Within r2SCAN + SOC, free holes in Al₂SnO(BO₃)₂ (R32) (remark: The holes are so heavy that they may hop rather than move in bands, which the calculation assumes) is found to have a S at carrier concentration 1e+18 cm⁻³ and T = 900 K of 827 uV/K, a S at carrier concentration 1e+19 cm⁻³ and T = 900 K of 629 uV/K, a S at carrier concentration 1e+20 cm⁻³ and T = 900 K of 430 uV/K and a S at carrier concentration 1e+21 cm⁻³ and T = 900 K of 227 uV/K.
Within r2SCAN + SOC, free holes in CsSi(P₂O₇)F (P2₁) (remark: The holes are so heavy that they may hop rather than move in bands, which the calculation assumes) is found to have a S at carrier concentration 1e+18 cm⁻³ and T = 900 K of 805 uV/K, a S at carrier concentration 1e+19 cm⁻³ and T = 900 K of 606 uV/K, a S at carrier concentration 1e+20 cm⁻³ and T = 900 K of 407 uV/K and a S at carrier concentration 1e+21 cm⁻³ and T = 900 K of 204 uV/K.
Within r2SCAN + SOC, conduction-band electrons in Hf₂ZrNiPd₃As₄ (Pm) (remark: The undoped crystal's own electrons and holes change the coefficient by 10 μV/K or more up to 10²¹ per cm³ at 300 K, up to 10²¹ at 600 K and up to 10²¹ at 900 K, and the second set's often at heavier doping and lower temperature too. Those values hang on the overlap, and on giving electrons and holes the same relaxation time. r2SCAN can close a real gap. HSE06 gives these bands no gap) is found to have a S at carrier concentration 1e+18 cm⁻³ and T = 900 K of -4 uV/K, a S at carrier concentration 1e+19 cm⁻³ and T = 900 K of -4 uV/K, a S at carrier concentration 1e+20 cm⁻³ and T = 900 K of -9 uV/K and a S at carrier concentration 1e+21 cm⁻³ and T = 900 K of -44 uV/K.
Within HSE06 + SOC, free holes in Sr₂ZnSbN (P2₁/m) is found to have a S at carrier concentration 1e+18 cm⁻³ and T = 900 K of 535 uV/K, a S at carrier concentration 1e+19 cm⁻³ and T = 900 K of 362 uV/K and a S at carrier concentration 1e+20 cm⁻³ and T = 900 K of 182 uV/K.
Within HSE06 + SOC, holes in ZnInGaTe4 (I-4) is found to have a S at carrier concentration 1e+18 cm⁻³ and T = 900 K of 630 uV/K, a S at carrier concentration 1e+19 cm⁻³ and T = 900 K of 434 uV/K, a S at carrier concentration 1e+20 cm⁻³ and T = 900 K of 248 uV/K and a S at carrier concentration 1e+21 cm⁻³ and T = 900 K of 97 uV/K.
Conduction-band electrons in strontium pyrosulfate (P1̄) was studied in HSE06 + SOC, where its S at carrier concentration 1e+18 cm⁻³ and T = 900 K equals -576 uV/K, its S at carrier concentration 1e+19 cm⁻³ and T = 900 K equals -379 uV/K and its S at carrier concentration 1e+20 cm⁻³ and T = 900 K equals -191 uV/K.
Within HSE06 + SOC, holes in Na2TiOS2 (P21/c) is found to have a S at carrier concentration 1e+18 cm⁻³ and T = 900 K of 819 uV/K, a S at carrier concentration 1e+19 cm⁻³ and T = 900 K of 621 uV/K, a S at carrier concentration 1e+20 cm⁻³ and T = 900 K of 423 uV/K and a S at carrier concentration 1e+21 cm⁻³ and T = 900 K of 227 uV/K.
Within HSE06 + SOC, conduction-band electrons in Ba₂Mg₂P₃ (C2/m) is found to have a S at carrier concentration 1e+18 cm⁻³ and T = 900 K of -489 uV/K, a S at carrier concentration 1e+19 cm⁻³ and T = 900 K of -430 uV/K, a S at carrier concentration 1e+20 cm⁻³ and T = 900 K of -234 uV/K and a S at carrier concentration 1e+21 cm⁻³ and T = 900 K of -63 uV/K.
Within r2SCAN + SOC, free holes in dipotassium sulfite (P3̄m1) (remark: The holes are so heavy that they may hop rather than move in bands, which the calculation assumes) is found to have a S at carrier concentration 1e+18 cm⁻³ and T = 900 K of 850 uV/K, a S at carrier concentration 1e+19 cm⁻³ and T = 900 K of 652 uV/K, a S at carrier concentration 1e+20 cm⁻³ and T = 900 K of 453 uV/K and a S at carrier concentration 1e+21 cm⁻³ and T = 900 K of 255 uV/K.
Conduction-band electrons in PdAg₂S (Cmcm) was studied in r2SCAN + SOC (remark: The undoped crystal's own electrons and holes change the coefficient by 10 μV/K or more up to 10²¹ per cm³ at 300 K, up to 10²¹ at 600 K and up to 10²¹ at 900 K, and the second set's often at heavier doping and lower temperature too. Those values hang on the overlap, and on giving electrons and holes the same relaxation time. r2SCAN can close a real gap. HSE06 gives these bands no gap), where its S at carrier concentration 1e+18 cm⁻³ and T = 900 K equals -7 uV/K, its S at carrier concentration 1e+19 cm⁻³ and T = 900 K equals -7 uV/K, its S at carrier concentration 1e+20 cm⁻³ and T = 900 K equals -8 uV/K and its S at carrier concentration 1e+21 cm⁻³ and T = 900 K equals -23 uV/K.
Conduction-band electrons in aluminate sodalite Cd₄Al₆O₁₂Te was studied in HSE06 + SOC, where its S at carrier concentration 1e+18 cm⁻³ and T = 900 K equals -505 uV/K, its S at carrier concentration 1e+19 cm⁻³ and T = 900 K equals -309 uV/K and its S at carrier concentration 1e+20 cm⁻³ and T = 900 K equals -133 uV/K.
Within r2SCAN + SOC, electrons in LiNbWO6 (P-421m) is found to have a S at carrier concentration 1e+18 cm⁻³ and T = 900 K of -844 uV/K, a S at carrier concentration 1e+19 cm⁻³ and T = 900 K of -645 uV/K, a S at carrier concentration 1e+20 cm⁻³ and T = 900 K of -447 uV/K and a S at carrier concentration 1e+21 cm⁻³ and T = 900 K of -249 uV/K.
Within HSE06 + SOC, conduction-band electrons in Ba₂MgBi₂ (Cmc2₁) is found to have a S at carrier concentration 1e+18 cm⁻³ and T = 900 K of -204 uV/K, a S at carrier concentration 1e+19 cm⁻³ and T = 900 K of -298 uV/K and a S at carrier concentration 1e+20 cm⁻³ and T = 900 K of -154 uV/K.
Within HSE06 + SOC, electrons in Ba5OSe4 (I4) is found to have a S at carrier concentration 1e+18 cm⁻³ and T = 900 K of -658 uV/K, a S at carrier concentration 1e+19 cm⁻³ and T = 900 K of -460 uV/K, a S at carrier concentration 1e+20 cm⁻³ and T = 900 K of -266 uV/K and a S at carrier concentration 1e+21 cm⁻³ and T = 900 K of -99 uV/K.
Conduction-band electrons in NaCl-type holmium monoarsenide was studied in HSE06 hybrid DFT, where its S at carrier concentration 1e+18 cm⁻³ and T = 900 K equals -14 uV/K, its S at carrier concentration 1e+19 cm⁻³ and T = 900 K equals -14 uV/K, its S at carrier concentration 1e+20 cm⁻³ and T = 900 K equals -18 uV/K and its S at carrier concentration 1e+21 cm⁻³ and T = 900 K equals -36 uV/K.
Within r2SCAN + SOC, holes in LaYCu2O2Te2 (P4mm) is found to have a S at carrier concentration 1e+18 cm⁻³ and T = 900 K of 648 uV/K, a S at carrier concentration 1e+19 cm⁻³ and T = 900 K of 453 uV/K, a S at carrier concentration 1e+20 cm⁻³ and T = 900 K of 267 uV/K and a S at carrier concentration 1e+21 cm⁻³ and T = 900 K of 120 uV/K.
Within r2SCAN + SOC, holes in Ag3Bi3TiS8 (R-3m) (remark: The undoped crystal's own electrons and holes change the coefficient by 10 μV/K or more up to 10¹⁸ per cm³ at 600 K and up to 10¹⁹ at 900 K, and the second set's often at heavier doping and lower temperature too. Those values hang on the gap, and on giving electrons and holes the same relaxation time. r2SCAN usually makes a gap too narrow. HSE06 gives these bands a gap of 0.89 eV) is found to have a S at carrier concentration 1e+18 cm⁻³ and T = 900 K of 276 uV/K, a S at carrier concentration 1e+19 cm⁻³ and T = 900 K of 298 uV/K, a S at carrier concentration 1e+20 cm⁻³ and T = 900 K of 235 uV/K and a S at carrier concentration 1e+21 cm⁻³ and T = 900 K of 101 uV/K.
Free holes in TaS₅ (P2₁/m) was studied in HSE06 + SOC, where its S at carrier concentration 1e+18 cm⁻³ and T = 900 K equals -15 uV/K, its S at carrier concentration 1e+19 cm⁻³ and T = 900 K equals -15 uV/K, its S at carrier concentration 1e+20 cm⁻³ and T = 900 K equals -16 uV/K and its S at carrier concentration 1e+21 cm⁻³ and T = 900 K equals -19 uV/K.
Conduction-band electrons in orthorhombic barium difluoride (Pnma) was studied in r2SCAN + SOC, where its S at carrier concentration 1e+18 cm⁻³ and T = 900 K equals -618 uV/K, its S at carrier concentration 1e+19 cm⁻³ and T = 900 K equals -421 uV/K, its S at carrier concentration 1e+20 cm⁻³ and T = 900 K equals -232 uV/K and its S at carrier concentration 1e+21 cm⁻³ and T = 900 K equals -85 uV/K.
Within HSE06 + SOC, conduction-band electrons in ZnMo₂O₇ (P2₁) (remark: The electrons are so heavy that they may hop rather than move in bands, which the calculation assumes) is found to have a S at carrier concentration 1e+18 cm⁻³ and T = 900 K of -857 uV/K, a S at carrier concentration 1e+19 cm⁻³ and T = 900 K of -658 uV/K, a S at carrier concentration 1e+20 cm⁻³ and T = 900 K of -460 uV/K and a S at carrier concentration 1e+21 cm⁻³ and T = 900 K of -262 uV/K.
Electrons in HT-TiPtGe (Pnma) was studied in HSE06 + SOC, where its S at carrier concentration 1e+18 cm⁻³ and T = 900 K equals -1 uV/K, its S at carrier concentration 1e+19 cm⁻³ and T = 900 K equals -2 uV/K, its S at carrier concentration 1e+20 cm⁻³ and T = 900 K equals -14 uV/K and its S at carrier concentration 1e+21 cm⁻³ and T = 900 K equals -61 uV/K.
Within HSE06 + SOC, free holes in Mg₂Nb₂O₇ (C2/m) is found to have a S at carrier concentration 1e+18 cm⁻³ and T = 900 K of 757 uV/K, a S at carrier concentration 1e+19 cm⁻³ and T = 900 K of 559 uV/K, a S at carrier concentration 1e+20 cm⁻³ and T = 900 K of 362 uV/K and a S at carrier concentration 1e+21 cm⁻³ and T = 900 K of 179 uV/K.
Within HSE06 + SOC, conduction-band electrons in Cu₂BeSiTe₄ (I4̄2m) is found to have a S at carrier concentration 1e+18 cm⁻³ and T = 900 K of -303 uV/K, a S at carrier concentration 1e+19 cm⁻³ and T = 900 K of -368 uV/K, a S at carrier concentration 1e+20 cm⁻³ and T = 900 K of -202 uV/K and a S at carrier concentration 1e+21 cm⁻³ and T = 900 K of -114 uV/K.
Free holes in AgHfVO₅ (C2/c) was studied in HSE06 + SOC (remark: The holes are so heavy that they may hop rather than move in bands, which the calculation assumes), where its S at carrier concentration 1e+18 cm⁻³ and T = 900 K equals 818 uV/K, its S at carrier concentration 1e+19 cm⁻³ and T = 900 K equals 620 uV/K, its S at carrier concentration 1e+20 cm⁻³ and T = 900 K equals 421 uV/K and its S at carrier concentration 1e+21 cm⁻³ and T = 900 K equals 220 uV/K.